Calculated properties

1. PbFCl-type zirconium oxysulfide: GGA-PBE (remark: without LO-TO splitting) maximum zone-center phonon frequency (no LO-TO splitting) 550 cm⁻¹
2. ordered Sc0.125In0.875N in C2/m, -3% axial strain along [001] at fixed cross-section: GGA-PBE calculated energy gap 0.28 eV
3. Ge4S2SeTe in Pm, +2% biaxial strain in the (001) plane, other dimensions held: rev-vdW-DF2 electron effective mass m* 0.25 m_0
4. Ga3AsSb2 in P3m1: DFT-LDA mean atomic volume 25.9 Å3/atom
5. Ga4In2Sb3As3 in P3m1: PET-OMat-S (machine-learned potential) minimum optical phonon frequency ω_min at the Γ point (imaginary modes negative) 27.64 cm⁻¹
6. Sn2HfS3Se3 in P3m1: PET-OMAD-S (machine-learned potential) (remark: doubtful: it includes the strain energy of another functional's geometry) heat of formation -0.71 eV atom⁻¹
7. CdBa in Pm-3m: RPBE mean atomic volume 41.3 Å3/atom
8. GeWTe3, atomically thin sheet: GGA-PBEsol (remark: doubtful: the gap is so narrow that the bands may be crossed or inverted) calculated energy gap 0.10 eV